Calculated properties

With r2SCAN+rVV10, we obtain for the reaction AsH3(g) → AsH2* + H* (dissociative adsorption) at the two atoms of one dimer (bare Si and bare Si) on otherwise hydrogen-terminated Si(001) 2x1 surface (lateral cell area of 2.36 nm²) a zero-point correction to the activation barrier (from the adsorbed state) of -0.08 eV, a zero-point correction to the transition-state energy (relative to the separated reactants) of -0.01 eV, a zero-point correction to the adsorption energy before reaction of 0.07 eV and a zero-point correction to the reaction energy (from the separated reactants to the product) of 0.06 eV.
With r2SCAN on HSE06 geometries, we obtain for a P self-interstitial in indium phosphide (InP) (charge 0, spin 1/2, about Cs symmetry, nucleus: In with 4 P at 2.52 to 2.57 Å, 4.12 Å from the atom with the most spin) a net spin on the atom (in its Voronoi cell) of 0.005 electrons.
Calculations on MgCu2-type YPt2 (r2SCAN-relaxed structure) with r2SCAN+SOC + Boltzmann transport with a constant relaxation time (remark: the same calculation in r2SCAN missed its lab check on Hall coefficients for a constant mean free path) yield an ordinary weak-field Hall coefficient at 295 K (negative if electron-like) of 13.7 ×10⁻¹⁰ m³/C.
Calculations on interstitial H in amorphous In-Ga-Zn oxide (In:Ga:Zn = 4:1:1) (mean over samples) with HSE06 + transition-state theory with r2SCAN prefactors (remark: a learned potential made the glass; the activation energy is too high, to judge by measurements) yield a log10 of the defect's diffusivity in cm²/s (at 100 °C, Fermi level at the conduction band minimum, with trapping at charge -1) of -19.5, a log10 of the defect's diffusivity in cm²/s (at 200 °C, Fermi level at the conduction band minimum, with trapping at charge -1) of -15.6, a log10 of the defect's diffusivity in cm²/s (at 300 °C, Fermi level at the conduction band minimum, with trapping at charge -1) of -13.1 and a log10 of the defect's diffusivity in cm²/s (at 400 °C, Fermi level at the conduction band minimum, with trapping at charge -1) of -11.3.
With HSE06, we obtain for single F adatom on a freestanding 1T-SnS2 monolayer (remark: the same atoms are lower as another defect; such sites, shapes and spins missed their lab check) a net spin moment (charge +1) of 0.0 μB, a distance from the F atom to its nearest neighbour, S (charge +1) of 1.59 Å, a height of the F atom above the sheet's outer atomic plane (charge +1) of 1.53 Å, a Bader charge of the F atom (charge +1) of -0.66 e, a net spin moment (charge 0) of 1 μB and a distance from the F atom to its nearest neighbour, Sn (charge 0) of 2.00 Å.
With DD-RSH-CAM, we obtain for Sc-site Hf in ordered Sc0.125Al0.875N (Cm, monoclinic) (ordered alloy) (remark: spin-orbit coupling matters here, and is left out; less sure for a partly filled d or f shell; a lower state may be missing; this method missed its lab check) a transition level above valence band (+1/0) of 5.45 eV and a transition level below conduction band (+1/0) of 0.56 eV.
Calculations on a C–vacancy defect pair (C_N–V_N) in aluminum nitride (AlN) (charge 0, atom: C with 4 Al at 1.86 to 1.94 Å, part of the defect) with HSE06 ΔSCF on r2SCAN geometries (remark: such values missed their lab check) yield a core-level C 1s binding-energy shift (relative to C on N's site at charge -1) of 0.79 eV.
Calculations on a C atom (in C7H9Ru; bonded to 3 C and Ru) of the adsorbed product of the step O-H* + Ru(EtCp)2 → O-Ru(EtCp)* + EtCpH on (0001)-oriented α-Al2O3 with its surface hydroxylated to 15.3 bridging OH per nm² (surface coverage 0.73 nm⁻²) with r2SCAN on r2SCAN+rVV10 geometries (remark: the product may have lower forms) yield a Bader charge of C (ground state) of -0.08 e, a Bader charge of C (with the core hole, counting its charge) of -1.17 e and an adsorbate's gain of Bader electrons with the core hole (which overstates the charge transfer) of 0.22.
With LAK on r2SCAN geometries, we obtain for an O atom (bonded to 2 In and 1 Ga at 1.81 to 2.22 Å) in a-InGaZnO4 at a low density of 4.75 g/cm³ (pristine, quenched model 8) (remark: such values missed their lab check; a learned potential made the glass; the sign means little, as η is near 1) a quadrupole coupling C_Q of ¹⁷O of -4.95 MHz.
Calculations on MeOH adsorbed on bare TiN(111), ending in Ti (adsorbed as the whole molecule, 1.08 per square nanometre) with r2SCAN+rVV10 (remark: the slab's magnetism is unchecked; the slab's magnetism is probably much exaggerated; at best metastable, as a reacted form is lower in r2SCAN+rVV10) yield a deformation energy of the surface of 0.04 eV, a deformation energy of the adsorbate of 0.08 eV, an interaction energy of the deformed adsorbate and surface of -1.17 eV, a nonlocal dispersion term of the adsorption energy of -0.23 eV, a zero-point energy change on adsorption of -0.01 eV and a highest harmonic wavenumber of the adsorbate of 3243 cm-1.
With PBE0-D3(BJ) on r2SCAN+rVV10 geometries, we obtain for one N2 molecule in Si32P4O74 supercell representing PSG with Si/P = 8 (remark: not checked against measurements; the glass is a bond-switching model) a barrier to permeation (highest point of the easiest path through the glass, relative to the free gas, median over 5 cells) of 0.85 eV and a barrier to diffusion (highest point of the easiest path through the glass, relative to the lowest site, median over 5 cells) of 1.13 eV.
With r2SCAN+rVV10, we obtain for the reaction Hf-O + HF → Hf-F + H-O of one molecule with one Hf-O bond in glassy HfAl2O5 (attack at the Hf of one HfO5 unit, on a typical 2.23 Å bond whose leaving O is linked to 1 Al and 2 Hf at 100° and 140° to it) (remark: this method missed its lab check on reaction energies; a learned potential made the glass; other bonds change too; the search is unsure in glasses with a metal; the molecule falls apart with no barrier) a reaction energy (from the free gas and the empty glass, negative if favourable) of 0.12 eV.
Calculations on an isolated pair of neutral Cr and Br atoms (lowest electronic state found, the interaction energy over the bare nuclei's repulsion) with scalar-relativistic r2SCAN (remark: not checked against measurements) yield a screening function (1.2 Å apart) of 0.00474, a screening function (1.3 Å apart) of 0.00327, a screening function (1.4 Å apart) of 0.00219, a screening function (1.5 Å apart) of 0.00138, a screening function (1.6 Å apart) of 0.000780 and a screening function (1.8 Å apart) of -2.14e-07.
Calculations on 1,2,4-triazole adsorbed on Ru(0001), with a full layer of H in fcc hollows (adsorbed as the whole molecule, 0.99 per square nanometre) with rev-vdW-DF2 yield a shortest bond from adsorbate N to surface Ru of 2.38 Å.
Calculations on the gas-phase reaction PFCl2 → PCl2 + F with PBE0-D3(BJ) yield a P-F distance to the leaving ligand in the reactant of 1.582 Å, a total Wiberg-Mayer bond order to the leaving ligand of 0.71, a relaxed force constant of the bond that breaks of 484 N/m, a Bader charge on the leaving ligand in the reactant of -0.81 e and an electronic dissociation energy to unrelaxed fragments of 475 kJ/mol.
With transition-state theory on optB88-vdW//r2SCAN+rVV10, we obtain for the reaction [CHO2]* + MoCl5 → Cl* + [CHO2]MoCl4* at a full inhibitor layer of HCOOH (bound by HCOOH → CHO2* + ½ H2; 7.4 per nm²), less one molecule per cell, on clean W(110) (10 Pa gas pressure, 1.48 nm² cell) (remark: not checked against measurements; with estimated vibrations) a Arrhenius activation energy of the reaction from the adsorbed state (400 °C) of 1.14 eV, a log10 of the rate constant of the reaction from the adsorbed state in s⁻¹ (400 °C) of 4.7, a log10 of the reverse rate constant in s⁻¹ (400 °C) of 7.0 and a log10 of the forward rate per site in s⁻¹, ignoring the reverse reaction (400 °C) of 3.8.